Simulation summary

With PBEsol+D3, we obtain for RbZn4As3 in P4/mmm a computed energy of the lowest unoccupied state relative to the highest occupied state of 0.000 eV.
Calculations on a neutral vacant Ti site in Ti₄H₅ in #111 (36 atoms per supercell) with LDA yield an average DOS within approximately ±0.4 eV of the Fermi level of 0.554 states/eV per atom.
With SevenNet-l3i5 (machine-learned potential), we obtain for a (1 0 0)-oriented NbWCr₂N₂ surface in #129 (t_film = 4.5 Å) a γ_surf of 2.54 J/m2.
With LDA, we obtain for Mg2C2O3S3 in C2 a computed largest gap near EF of 2.366 eV and a computed energy of the lowest unoccupied state relative to the highest occupied state of 2.366 eV.
Calculations on a two-dimensional crystal of hexagonal GaS (3 ML) with PBE+D3(BJ) yield a conduction band minimum below the vacuum level of 3.94 eV.
Calculations on a (1 0 0)-oriented Ga₃AsSb₂ surface in #119 (t_film = 10.6 Å) with HSE06 yield an ionization potential of 4.91 eV.
Calculations on a Se-on-S substitution (4-fold site) in KCu₄S₃ in #123 (sublattice concentration 1/12) with PBEsol yield an average DOS within approximately ±0.4 eV of the Fermi level of 0.497 states/eV per atom.
With PET-MAD-S 1.6 (machine-learned potential), we obtain for the (100) surface of TiTaSi2 in Immm (5.4 Å film) a γ_surf of 2.10 J/m2.